First-principles data

At the HSE06 with r2SCAN's spin-orbit shift level, a bilayer with ZrSSe on top of PtTeSe shows a calculated E_g(PtTeSe) of 1.13 eV and a calculated E_g(ZrSSe) of 1.38 eV.

At the r2SCAN+rVV10 with HSE06 band edges level, the Cu(110) (Fm-3m)/AlNbO4(001) (C2/m) interface (remark: this method failed a lab check: a barrier's change between two metals on one substrate) shows a Schottky barrier Φ_n of 0.368 eV and a Schottky barrier Φ_p of 4.75 eV.

At the r2SCAN+rVV10 level, Ta5Ge3(110) (I4/mcm) with a Ra(110) (Im-3m) overlayer shows an ideal work of separation (W_sep) of 1.85 J/m^2, a shortest interatomic distance across the interface of 3.21 Å and a Φ(Ra) − Φ(Ta5Ge3) of -2.39 eV.

According to r2SCAN+rVV10 with HSE06 band edges, the Nb(111) (Im-3m)/SrF2(110) (Fm-3m) interface, lattice match 4 (remark: this method failed a lab check: a barrier's change between two metals on one substrate) has a Schottky barrier Φ_n of 2.06 eV and a Schottky barrier Φ_p of 7.01 eV.

At the r2SCAN+rVV10 with HSE06 band edges level, Ca4P2O(110) (I4/mmm) deposited on BaSnO3(110) (Pm-3m), lattice match 2 shows a valence band offset of Ca4P2O with respect to BaSnO3 of 3.00 eV and a conduction band offset of Ca4P2O with respect to BaSnO3 of 2.46 eV.

At the r2SCAN+rVV10 level, Sb2Te2Se(0001) (R-3m) with a CdSe(111)A (F-43m) overlayer shows an ideal work of separation (W_sep) of 0.362 J/m^2, a shortest interatomic distance across the interface of 3.23 Å and an interface dipole (ID) of 0.421 eV.

At the r2SCAN+rVV10 level, GaO2H(100) (Pnma) with a Pt(111) (Fm-3m) overlayer shows a shortest interatomic distance across the interface of 2.37 Å and an interface dipole (ID) of 0.983 eV.

According to DFT (r2SCAN), Ba3MgTaNbO9 (space group P3m1) has a rigidity modulus of 89 GPa and a Young's modulus of 221 GPa.

At the r2SCAN+rVV10 with HSE06 band edges level, I4/mmm Mn2Au(001) on F-43m TbNiSb(100) (remark: this method failed a lab check: a barrier's change between two metals on one substrate; 4f levels left out) shows a Schottky barrier Φ_n of 0.235 eV and a Schottky barrier Φ_p of 0.212 eV.

According to r2SCAN+rVV10 with HSE06 band edges, TiO2(100) (P4_2/mnm) deposited on BaO(100) (Fm-3m) has a valence band offset of TiO2 with respect to BaO of -2.34 eV and a conduction band offset of TiO2 with respect to BaO of -2.19 eV.

According to r2SCAN+rVV10, AlN(10-10) (P6_3mc) with a LaCuOSe(101) (P4/nmm) overlayer has an ideal work of separation (W_sep) of 1.18 J/m^2, a shortest interatomic distance across the interface of 1.75 Å and an interface dipole (ID) of -1.34 eV.

At the r2SCAN+rVV10 level, C2/m ZnV2O6(001) on C2/c BiVO4(110), fit 3 shows an ideal work of separation (W_sep) of 0.864 J/m^2, a shortest interatomic distance across the interface of 1.84 Å and an interface dipole (ID) of 0.206 eV.